When a sheet of lanthanum tritelluride (LaTe3) (Cmcm, no. 63) (thickness 1 layer) is calculated with PBE+D3 (remark: doubtful: it includes the strain energy of another functional's geometry), the E_f is -1.00 eV per atom.